formula & case & functional & remark & Sc-N distance in the transition state (breaking bond) [Å] & N-H distance in the transition state (forming bond) [Å] & magnitude of the transition state's imaginary frequency (rigid slab) [cm-1] & net Bader charge on the adsorbate in the transition state [e] & zero-point correction to the forward barrier [eV] \\
\hline
reaction Sc(Me-amd)* + H* → Sc* + HMe-amd* on Al/Sc-terminated Al3Sc(111) & HMe-amd: N,N'-dimethylacetamidine, Me-amd: N,N'-dimethylacetamidinate & rev-vdW-DF2 & the saddle is only one stage's, and another may be higher; the barrier may be too low, as DFT didn't follow the whole path; DFT didn't follow the whole path & 3.25 & 1.07 & 18 & 0.44 & 0.14 \\